Computed values

Formula	Space group	Case	Method	Remark	Ionization potential [eV]
HfS<sub>2</sub>	R-3m, no. 166	sheet, 2L	r2SCAN+D3(BJ)	-	6.69
Pb<sub>4</sub>SnSSe<sub>4</sub> (100) surface	C2/m, no. 12	t<sub>film</sub> = 12.3 Å	rev-vdW-DF2	-	4.88
CaTlTeI	R3m, no. 160	sheet, 2L	SCAN+rVV10	doubtful	6.12
HgZn2S2Se	R3m	(11-20) surface, 3.9 Å film	HSE06	-	6.61